DFT results

Q: What does r2SCAN give for vacancy-assisted calcium migration in OsAl in Pm-3m, #221 (replacing aluminum, with an aluminum-site vacancy as its partner) (remark: in the lowest pair an atom of Os has filled the Al vacancy and left its own site empty)?
A: The Bader charge of Ca in the lowest-energy configuration is 1.17 e, the m_Ca, lowest-energy state is 0 μB, the ground-state relaxation volume is 8.7 Å^3, the d<sub>min</sub>(Ca-Os) in the lowest-energy configuration is 2.70 Å and the d<sub>min</sub>(Ca-Al) in the lowest-energy configuration is 2.90 Å.

Task: estimate the PBE0-D3(BJ)/SMD//B3LYP-D4 with 12 explicit outer waters result for the ionization of [Zr(C<sub>3</sub>H<sub>3</sub>O<sub>4</sub>)(OH)(H<sub>2</sub>O)<sub>4</sub>]²⁺ in water to H⁺ and the conjugate base [Zr(C<sub>3</sub>H<sub>2</sub>O<sub>4</sub>)(OH)(H<sub>2</sub>O)<sub>4</sub>]⁺ (ligand, in any protonation state: malonate) (remark: the same calculation in ωB97M-V/SMD missed its lab check; the method's mean absolute error on like measurements is 2.2 log units).
Answer: ionisation constant pKa at 25 °C -1.2

Task: estimate the r2SCAN result for a Ga atom (bonded to 5 O; 2.45 Å from the defect) at interstitial H (charge +1; as a hydroxyl; nearest metals Ga at 2.4 Å, Ga at 2.4 Å, Ga at 2.5 Å, Ga at 2.5 Å and Ga at 2.6 Å) in amorphous form of Ga<sub>2</sub>O<sub>3</sub> (remark: not checked against measurements; a learned potential made the glass; without the cell's charged background, about 0.2 eV higher per unit of positive charge; with the core hole its sign may differ).
Answer: Ga 1s XPS binding energy shift (initial-state approximation) referenced to the mean of all Ga sites in the defect-free film 0.36 eV and initial-state chemical shift of the Ga 1s XPS binding energy from the same atom's defect-free value 0.49 eV

Task: estimate the PBEsol result for Cu substituting for Co at the coincidence interface of B20 CoSi(001) with Ta-terminated WC-type TaN(0001) (1.54 nm² of interface per solute atom, surface cell ratio 8:21, relative rotation 0°, residual TaN strain -0.5% / -1.5%) (remark: the same calculation in r2SCAN missed its lab check; an idealized interface, with no sites tried inside the TaN; the interface was relaxed in a higher electronic state; the conductor would break within itself first).
Answer: Rice-Wang ΔW<sub>sep</sub> per solute, solute retained on the cleaved CoSi surface (< 0 embrittling) -0.54 eV

Task: estimate the HISS result for an interstitial N2 molecule in amorphous In-Zn oxide (In:Zn = 1:5) (at a site beside a void where it rests at charge 0 as an N2 molecule, with N bonded to no metal, and N bonded to no metal, Fermi level at the conduction band minimum, against N2 gas) (remark: a learned potential made the glass; not checked against measurements; without dispersion; one site in one model; includes a lasting rearrangement of the glass).
Answer: formation energy in charge state 0 1.66 eV

Q: What does rev-vdW-DF2//r²SCAN+rVV10 give for the reaction Zr* + 4 F* + 3 SiBr4(g) → ZrFBr3(g) + 3 SiFBr3(g) at the added Zr atom (originally bonded to 6 F) on β-ZrF<sub>4</sub>(100) with one added ZrF<sub>4</sub> unit (1.54 nm² slab cell) (remark: r2SCAN+rVV10 missed its lab check on which materials etch)?
A: The overall reaction energy per removed atom is 0.56 eV.

Q: What does ωB97X-D3(BJ) give for the reaction of WO(OH)3F with H2O to form WO(OH)4 and HF in the gas phase?
A: The distance between the newly bonded W and O atoms in the first product is 1.90 Å, the W–O Mayer bond order in the first product (new bond) is 1.10, the Hirshfeld atomic charge of tungsten in product 1 is 0.90 e, the r(H–F) for the bond formed in the second product is 0.93 Å and the Mayer bond order of the new H-F bond in the second product is 0.97.

Q: What does HISS give for a Ge dangling bond (backed by three O) with added NH2 near the interface of GeO2 on Ge(001) (3.6 Å from interface 2 on the amorphous GeO<sub>2</sub> side) (remark: one site in one model; a nearby site is lower; a lower state of another sort isn't counted; the site was built around H, so may be tight; a lower structure may be missing; not checked against measurements)?
A: The E<sub>bind</sub> (>0 = bound) relative to free NH<sub>2</sub>•, charge 0 before and after is 3.75 eV and the binding energy (positive if bound) relative to a free NH<sub>2</sub> radical, Fermi level at mid-gap of Ge is 3.75 eV.